ordered Ta0.5Nb0.5W (1 1 0) (Fm-3m, cubic) (11.3 Å film) was studied in DFT-PBEsol, where its surface formation energy equals 3.1 J/m2.
The (010) surface of PdAu4Al (Amm2) (8.0 Å film) was studied in DFT-r2SCAN (remark: doubtful: it includes the strain energy of another functional's geometry), where its surface formation energy equals 1.0 J/m2.
Within MACE-MPA-0 (machine-learned potential), the (110) surface of LaScPd2 (P4/mmm) (4.8 Å film) is found to have a surface formation energy of 0.7 J/m2.
Within DFT-HSE06, PdNiF6 (11-20) (R-3, rhombohedral) (7.4 Å film) is found to have a surface formation energy of 0.7 J/m2.
Hf2WSi2 (1 0 0) (P4/mbm, tetragonal) (6.6 Å film) was studied in MS-PBEl (remark: doubtful: it includes the strain energy of another functional's geometry), where its surface formation energy equals 2.7 J/m2.
ordered Cd0.5Hg0.5S (11-20) (P3m1, trigonal) (10.4 Å film) was studied in DFT (LDA) (remark: doubtful: it includes the strain energy of another functional's geometry), where its surface formation energy equals 0.4 J/m2.
Within DFT-HSE06, ZrPtGa2 (0 0 1) (Pnma, orthorhombic) (9.8 Å film) (remark: doubtful: it includes the strain energy of another functional's geometry) is found to have a surface formation energy of 2.0 J/m2.
The (100) surface of MgCu2SiS4 (I-42m) (10.8 Å film) was studied in PET-OMAD-S (machine-learned potential), where its surface formation energy equals 1.0 J/m2.
Ti2W (0 1 0) (P2_1/m, monoclinic) (4.5 Å film) was studied in r²SCAN+SOC (remark: doubtful: it includes the strain energy of another functional's geometry), where its surface formation energy equals 2.3 J/m2.
SrAu2SiSe4 (1 0 0) (I222, orthorhombic) (13.1 Å film) was studied in PBEsol+D3 (remark: doubtful: it includes the strain energy of another functional's geometry), where its surface formation energy equals 0.8 J/m2.
The (101) surface of LaPd4In2 (I4/mmm) (8.7 Å film) was studied in r²SCAN+SOC, where its surface formation energy equals 1.1 J/m2.
In the lab, CaF2 (Fm-3m) shows a surface energy of 0.45 J/m² (experimental). Within DFT-r2SCAN, the (311) surface of CaF2 (Fm-3m) (8.2 Å film) is found to have a surface formation energy of 1.2 J/m2.
B4PAs2Sb (11-20) (R3m, rhombohedral) (6.8 Å film) was studied in DFT (LDA) (remark: doubtful: it includes the strain energy of another functional's geometry), where its surface formation energy equals 1.6 J/m2.
Within DFT-r2SCAN, Mg2NbPd3 (1 0 1) (P4/mmm, tetragonal) (5.6 Å film) is found to have a surface formation energy of 1.7 J/m2.
The (100) surface of BaCa2Au2 (I4/mmm) (9.6 Å film) was studied in SevenNet-0 (machine-learned potential), where its surface formation energy equals 0.2 J/m2.
Co3Ni2Ag (11-20) (P-6m2, hexagonal) (6.4 Å film) was studied in DFT-HSE06 (remark: doubtful: it includes the strain energy of another functional's geometry), where its surface formation energy equals 1.1 J/m2.